diffusion of the pair of substitutional Sb and a vacancy on Si sites along the (011) twin boundary in C54 TiSi2, a shortest, c longest by RPBE (remark: not checked against measurements) => energy barrier to migration along [100] 1.81 eV, energy barrier to migration along [01-1] 1.65 eV, lowest-direction migration energy relative to bulk 0.75 eV, migration barrier in the easiest direction minus the bulk's, plus the segregation energy -0.22 eV
tantalum nitride in P-62m, No. 189, Si hopping between interstitial positions by PBEsol on r2SCAN geometries (remark: not checked against measurements; a lower path may be missing) => activation energy for migration in the [001] direction 3.11 eV, upper bound on the 3D migration barrier 3.44 eV, Em for the direct interstitial mechanism, solute never residing on a host site 0.83 eV
zinc-blende InP in F-43m, He migration by the interstitial mechanism, path: the lowest for long-range travel, charge 0 by HSE06 => migration barrier Em 0.52 eV
diffusion of the pair of substitutional O and a vacancy on N sites along the Σ5 (001) twist grain boundary in rock-salt TiN by r2SCAN (remark: not checked against measurements) => energy barrier to migration along [310] 2.58 eV, energy barrier to migration along [-130] 2.58 eV, lowest-direction migration energy relative to bulk -0.83 eV, migration barrier in the easiest direction minus the bulk's, plus the segregation energy -2.66 eV
IrAl in Pm-3m, No. 221, vacancy-mediated Cu diffusion, on the Ir sublattice, in a pair with one Ir vacancy by optB86b-vdW on r2SCAN geometries (remark: not checked against measurements; an upper bound; activation energies built on it missed their lab check) => activation energy for migration in three dimensions 4.21 eV, highest saddle-point energy for solute jumps, relative to the most stable solute–vacancy pair 1.64 eV
niobium diboride in P6/mmm, No. 191, vacancy-mediated Ga diffusion, on the Nb sublattice, in a pair with one Nb vacancy by RPBE on r2SCAN geometries (remark: not checked against measurements; activation energies built on it missed their lab check) => in-plane migration barrier, (001) plane 4.44 eV, upper bound on the 3D migration barrier 7.76 eV, highest saddle-point energy for solute jumps, relative to the most stable solute–vacancy pair 4.44 eV
cobalt disilicide in Fm-3m, No. 225, vacancy-mediated Os diffusion, on the Co sublattice, in a pair with one Co vacancy by RPBE on r2SCAN geometries (remark: not checked against measurements; an upper bound; activation energies built on it missed their lab check) => activation energy for migration in three dimensions 2.04 eV, highest saddle-point energy for solute jumps, relative to the most stable solute–vacancy pair 1.55 eV
niobium carbide in Fm-3m, No. 225, Ag hopping between interstitial positions by HSE06 on r2SCAN geometries (remark: not checked against measurements; a hybrid on so coarse a k-mesh is unreliable in a metal) => activation energy for migration in three dimensions 3.35 eV
boron nitride in F-43m, No. 216, diffusion of the La_B-V_B complex, path: the lowest for long-range travel, charge -3 by HSE06 (remark: not checked against measurements) => migration barrier Em 5.07 eV, volume of migration, defined as +∂Em/∂p 0.2 Å³, biaxial strain sensitivity of the activation energy for migration, (001) plane, tension positive, signed minimum over orientations -141 meV/%, biaxial strain sensitivity of the activation energy for migration, (001) plane, tension positive, signed maximum over orientations 203 meV/%, smallest signed change in migration barrier per unit tensile strain over all orientations, uniaxial stress along [110] -160 meV/%, highest change in migration barrier per unit tensile strain over all orientations, uniaxial stress along [110] 194 meV/%
diffusion of the Si vacancy along the (112)[1-10] symmetric tilt grain boundary in C11b WSi2 by RPBE (remark: not checked against measurements) => energy barrier to migration along [1-10] 1.23 eV, energy barrier to migration along [11-1] 1.83 eV, lowest-direction migration energy relative to bulk 0.61 eV, migration barrier in the easiest direction minus the bulk's, plus the segregation energy -0.55 eV
hafnium in P6_3/mmc, No. 194, Ni hopping between interstitial positions by RPBE on r2SCAN geometries (remark: not checked against measurements; a lower path may be missing; activation energies built on it missed their lab check) => activation energy for migration in the [001] direction 0.36 eV, upper bound on the 3D migration barrier 0.43 eV
tantalum hemicarbide in P-3m1, No. 164, vacancy-mediated Cd diffusion, on the Ta sublattice, in a pair with one Ta vacancy by r2SCAN (remark: not checked against measurements; activation energies built on it missed their lab check) => in-plane migration barrier, (001) plane 4.02 eV, upper bound on the 3D migration barrier 6.43 eV, highest saddle-point energy for solute jumps, relative to the most stable solute–vacancy pair 2.26 eV
aluminum in Fm-3m, No. 225, vacancy-mediated W diffusion, on the Al sublattice, in a pair with one Al vacancy by RPBE on r2SCAN geometries (remark: not checked against measurements) => activation energy for migration in three dimensions 2.38 eV, highest saddle-point energy for solute jumps, relative to the most stable solute–vacancy pair 2.38 eV, binding energy of the solute–vacancy pair (positive values mean binding) 0.03 eV
tantalum carbide in Fm-3m, No. 225, vacancy-mediated K diffusion, on the Ta sublattice, in a pair with one Ta vacancy by optB86b-vdW on r2SCAN geometries (remark: not checked against measurements; activation energies built on it missed their lab check) => activation energy for migration in three dimensions 5.35 eV, highest saddle-point energy for solute jumps, relative to the most stable solute–vacancy pair 3.08 eV
iridium monosilicide in Pnma, No. 62, Na hopping between interstitial positions, b is the shortest and c the longest lattice vector by RPBE on r2SCAN geometries (remark: not checked against measurements) => activation energy for migration in the [010] direction 1.93 eV, activation energy for migration in three dimensions 2.25 eV, highest saddle-point energy along the Na diffusion path relative to bulk Na 5.06 eV, E_int − E_min, with E_int for the true interstitial and E_min for the lowest-energy form, on a host site 1.23 eV, Em for the direct interstitial mechanism, solute never residing on a host site 1.02 eV
Ta4N5 in I4/m, No. 87, Mg hopping between interstitial positions by RPBE on r2SCAN geometries (remark: not checked against measurements; a lower path may be missing) => activation energy for migration in the [001] direction 4.38 eV, upper bound on the 3D migration barrier 4.88 eV, highest saddle-point energy along the Mg diffusion path relative to bulk Mg 4.40 eV
diffusion of the pair of substitutional Ta and a vacancy on Ni sites along the Σ5 (310)[001] symmetric tilt grain boundary in CsCl-type NiAl by RPBE (remark: not checked against measurements; a lower path may exist) => energy barrier to migration along [001] 1.90 eV, energy barrier to migration along [1-30] 4.41 eV, lowest-direction migration energy relative to bulk -0.46 eV, migration barrier in the easiest direction minus the bulk's, plus the segregation energy -2.31 eV
alpha-quartz germanium dioxide, Mg hopping between interstitial positions, path: the lowest for long-range travel along one line, charge +2 by PBEsol (remark: not checked against measurements) => migration barrier Em 0.13 eV
W2C in P-31m, Sn migration by the vacancy mechanism, on W's site, paired with a vacancy of W by r2SCAN (remark: not checked against measurements; activation energies built on it missed their lab check) => in-plane migration barrier, (001) plane 3.72 eV, upper bound on the 3D migration barrier 4.05 eV, highest saddle-point energy for solute jumps, relative to the most stable solute–vacancy pair 3.72 eV
molybdenum disilicide in I4/mmm, No. 139, Rh hopping between interstitial positions by optB86b-vdW on r2SCAN geometries (remark: not checked against measurements) => in-plane migration barrier, (001) plane 2.98 eV, upper bound on the 3D migration barrier 3.44 eV
θ-Al2O3 in C2/m, Y migration by the vacancy mechanism, path: the lowest for long-range travel along one line, on Al's site, paired with a vacancy of Al, charge -3 by r2SCAN (remark: not checked against measurements) => migration barrier Em 3.10 eV
titanium diboride in P6/mmm, No. 191, vacancy-mediated Au diffusion, on the Ti sublattice, in a pair with one Ti vacancy by optB86b-vdW on r2SCAN geometries (remark: not checked against measurements; an upper bound; activation energies built on it missed their lab check) => in-plane migration barrier, (001) plane 5.17 eV, upper bound on the 3D migration barrier 8.70 eV, highest saddle-point energy for solute jumps, relative to the most stable solute–vacancy pair 0.77 eV
Pd2Si in P-62m, Co migration by the interstitial mechanism by optB86b-vdW on r2SCAN geometries (remark: not checked against measurements; the whole cell distorts, so it may depend on the cell's size) => activation energy for migration in three dimensions 1.67 eV, highest saddle-point energy along the Co diffusion path relative to bulk Co 2.84 eV
V2AlC in P63/mmc, Ta migration by the interstitial mechanism by r2SCAN (remark: not checked against measurements) => in-plane migration barrier, (001) plane 1.86 eV, upper bound on the 3D migration barrier 5.53 eV, highest saddle-point energy along the Ta diffusion path relative to bulk Ta 6.02 eV
3C-gallium phosphide, S hopping between interstitial positions, path: the lowest for long-range travel, charge 0 by r2SCAN (remark: not checked against measurements) => migration barrier Em 0.85 eV, volume of migration, defined as +∂Em/∂p 2.5 Å³, biaxial strain sensitivity of the activation energy for migration, (001) plane, tension positive, signed minimum over orientations -45 meV/%, biaxial strain sensitivity of the activation energy for migration, (001) plane, tension positive, signed maximum over orientations 43 meV/%, smallest signed change in migration barrier per unit tensile strain over all orientations, uniaxial stress along [110] -39 meV/%, highest change in migration barrier per unit tensile strain over all orientations, uniaxial stress along [110] 82 meV/%
molybdenum in Im-3m, No. 229, vacancy-mediated K diffusion, on the Mo sublattice, in a pair with one Mo vacancy by optB86b-vdW on r2SCAN geometries (remark: not checked against measurements) => activation energy for migration in three dimensions 1.85 eV, highest saddle-point energy for solute jumps, relative to the most stable solute–vacancy pair 1.85 eV, binding energy of the solute–vacancy pair (positive values mean binding) 1.06 eV
titanium trialuminide in I4/mmm, No. 139, vacancy-mediated Os diffusion, starting from Os_Al + V_Al, lowest-energy pair with Os moved to the Ti site by PBEsol on r2SCAN geometries (remark: not checked against measurements; activation energies built on it missed their lab check) => in-plane migration barrier, (001) plane 1.49 eV, upper bound on the 3D migration barrier 1.91 eV, highest saddle-point energy for solute jumps, relative to the most stable solute–vacancy pair 1.49 eV
zinc-blende SiGe in F-43m, V migration by the interstitial mechanism, an ordered alloy, path: the lowest for long-range travel, charge 0 by r2SCAN (remark: a change of spin could lower the barrier; not checked against measurements) => migration barrier Em 1.33 eV, volume of migration, defined as +∂Em/∂p 12.4 Å³, biaxial strain sensitivity of the activation energy for migration, (001) plane, tension positive, signed minimum over orientations -99 meV/%, biaxial strain sensitivity of the activation energy for migration, (001) plane, tension positive, signed maximum over orientations -69 meV/%, smallest signed change in migration barrier per unit tensile strain over all orientations, uniaxial stress along [110] -64 meV/%, highest change in migration barrier per unit tensile strain over all orientations, uniaxial stress along [110] -8 meV/%
Ti2CN in I41/amd, Au migration by the interstitial mechanism, an ordered alloy by RPBE on r2SCAN geometries (remark: not checked against measurements) => activation energy for migration in the [100] direction 2.30 eV, activation energy for migration in three dimensions 2.38 eV, highest saddle-point energy along the Au diffusion path relative to bulk Au 12.05 eV, E_int − E_min, with E_int for the true interstitial and E_min for the lowest-energy form, on a host site 1.69 eV, Em for the direct interstitial mechanism, solute never residing on a host site 0.69 eV
diffusion of the interstitial N along the coincidence interface of tetragonal MoSi2(110) with N-terminated wurtzite AlN(000-1), surface cell ratio 4:9, misorientation 0.1°, ε1 = -2.8% and ε2 = -3.1% in AlN by PBEsol (remark: the same calculation in r2SCAN missed its lab check; an idealized interface) => energy barrier to migration along [-111] 1.24 eV, Em (in-plane, ⊥ [-111]) 1.24 eV, lowest-direction migration energy relative to bulk 0.30 eV, migration barrier in the easiest direction minus the bulk's, plus the segregation energy -3.20 eV
hafnium carbide in Fm-3m, No. 225, Rh hopping between interstitial positions by RPBE on r2SCAN geometries (remark: not checked against measurements) => activation energy for migration in three dimensions 1.54 eV, highest saddle-point energy along the Rh diffusion path relative to bulk Rh 8.58 eV, E_int − E_min, with E_int for the true interstitial and E_min for the lowest-energy form, on a host site 1.02 eV, Em for the direct interstitial mechanism, solute never residing on a host site 0.53 eV
VN in P-6m2, Pt migration by the vacancy mechanism, on V's site, paired with a vacancy of V by PBEsol on r2SCAN geometries (remark: not checked against measurements; a structure wasn't relaxed in its final electronic state; activation energies built on it missed their lab check) => in-plane migration barrier, (001) plane 3.31 eV, upper bound on the 3D migration barrier 3.31 eV, highest saddle-point energy for solute jumps, relative to the most stable solute–vacancy pair 3.11 eV